DFT results

| crystal | space group | case | functional | remark | result |
|---|---|---|---|---|---|
| perovskite YGaO3 | Pnma | Ga vacancy | r2SCAN with HSE06 band edges | further charges may be stable | (1+/2-) transition level above the valence band 1.44 eV; (1+/2-) transition level below the conduction band 4.38 eV; (2-/3-) triple acceptor level above the valence band 1.78 eV; (2-/3-) triple acceptor level below the conduction band 4.03 eV |
| orthorhombic SrSnS3 | Pnma | point defect F_{S}, multiplicity 4, Wyckoff letter c, fractional position 0.2, 0.25, 0.79 | r2SCAN with HSE06 band edges | - | unpaired-electron count n_unp at a net charge of +1 0.00; unpaired-electron count n_unp at a net charge of 0 1; unpaired-electron count n_unp at a net charge of -1 0.00 |
| rhombohedral InGeSe | R-3m | point defect Cl_{Se}, growth conditions giving the lowest defect formation energy | r2SCAN+rVV10 with HSE06 band edges | - | formation energy for EF in the middle of the band gap 0.64 eV |
| orthorhombic Ta2O5(010) surface | Pmmn | top layer O, then TaO | r²SCAN | - | surface energy per unit area 0.82 J/m^2 |